First-principles data

Q: What does r²SCAN give for PbSb2O6 (P-31m) (remark: no self-trapped carrier was found)?
A: The self-trapping energy of the electron polaron is 0.00 eV and the self-trapping energy EST of an electron polaron on a metal or metalloid atom is 0.00 eV.

Task: estimate the r2SCAN+U result for triclinic CoO₈W₂Y (P1, no. 1).
Answer: shear modulus of elasticity 46 GPa and Young's modulus of elasticity 124 GPa

Task: estimate the the study of a defect (r2SCAN+rVV10, against HSE06's band edges) result for Cr_Ag in monoclinic Ag₂CdS₃SeSn (Cm, no. 8).
Answer: defect formation enthalpy at mid-gap EF under the growth conditions most favourable to the defect 1.73 eV

Task: estimate the r2SCAN+U result for neutral V_O in orthorhombic MoO₅U (Pcca, no. 54).
Answer: change in net magnetic moment per vacancy 2 μ_B

Q: What does r²SCAN give for triclinic B₈C₃₁Cu₈N₃₂Rh (P1, no. 1)?
A: The calculated band-gap energy is 1.17 eV.

Q: What does r²SCAN give for Ti2ZnSi4 (Cmcm)?
A: The ΔHf is -0.43 eV/atom.

Task: estimate the r²SCAN result for orthorhombic Lu₂Te₃ (Fddd, no. 70).
Answer: volume 33.3 Å³/atom

Task: estimate the r²SCAN result for triclinic As₂CdGeNa (P1̄, no. 2).
Answer: net magnetization 0.00 μB/atom

Task: estimate the r²SCAN result for the (112̄0) surface of rhombohedral AlAs₂In (R3m, no. 160) (remark: on (11−20), next to As and In).
Answer: activation barrier Ea for dissociative adsorption of H₂(g) calculated with the r2SCAN functional 0.896 eV, H₂ dissociated-state energy with the fragments next to each other (r2SCAN meta-GGA) 0.06 eV and r2SCAN transition-state energy for H₂ dissociation 0.90 eV

Task: estimate the r²SCAN result for a neutral O vacancy in SrMg2O3 (Immm).
Answer: change in net magnetic moment per vacancy 0.00 μ_B

Q: What does r2SCAN+rVV10 give for the (100) surface of monoclinic Ag₂HgSe₂SnTe₂ (C2, no. 5)?
A: The IP is 5.12 eV.

Task: estimate the the study of doping limits (r2SCAN, against HSE06's band edges) result for cubic CdLu₂O₄ (Fd3̄m, no. 227).
Answer: n-type dopability limit below the conduction-band minimum (CBM) 0.60 eV and Fermi-level limit for hole doping, measured upward from the top of the valence band 1.62 eV

Task: estimate the r2SCAN+rVV10 result for Tm2PbTe (I41/amd).
Answer: ΔHf -1.12 eV/atom

Task: estimate the r²SCAN result for the (011) surface of AlTi2O5 (Cmcm).
Answer: surface energy per unit area 1.03 J/m²

Task: estimate the the study of a defect in HSE06 (with r2SCAN's lattice and size correction) result for Bi_Hf in rhombohedral B₂CaHfO₆ (R3̄, no. 148).
Answer: donor level below the CBM (HSE06) 4.74 eV, EA − E_VBM of the defect (HSE06) 2.27 eV and min(ET − EV, EC − ET) for the deepest defect level in HSE06 2.27 eV

Q: What does r²SCAN give for the (103) surface of CuNi2O4 (I41/amd)?
A: The surface energy per unit area is 1.26 J/m².

Task: estimate the GGA-PBEsol result for B2 InPd.
Answer: mean E_vac for a set of vacancies 0.38 eV

Task: estimate the DFT-LDA result for orthorhombic CNb₃Zr (Pnma, no. 62).
Answer: density 8.22 g/cm3, energy relative to competing phases 243 meV per atom and N(EF) 0.71 per eV per atom

Task: estimate the r2SCAN+rVV10 result for the (210) surface of cubic antiperovskite AlLa₃N.
Answer: electron work function 2.72 eV

Q: What does r2SCAN+rVV10 give for monoclinic CaLiMgN₃Si (C2/m, no. 12)?
A: The density is 2.92 g/cm3, the energy relative to competing phases is 5 meV per atom and the cohesive energy (E_coh) is 4.80 eV/atom.

Task: estimate the GGA-PBEsol result for MgNi2Sb (Fm-3m).
Answer: bulk modulus B0 128 GPa

Task: estimate the HSE result for triclinic N₄SnSr₄ (P1̄, no. 2).
Answer: calculated band-gap energy 1.65 eV

Q: What does HSE06 with spin-orbit coupling give for SrPd2As2 (I4/mmm)?
A: The decrease in the HSE06 bandgap on including SOC is 0.00 eV.

Q: What does GGA-PBEsol give for orthorhombic B₂Ni₆Si (Immm, no. 71)?
A: The density is 7.97 g/cm3, the energy relative to competing phases is 28 meV per atom and the N(EF) is 0.57 per eV per atom.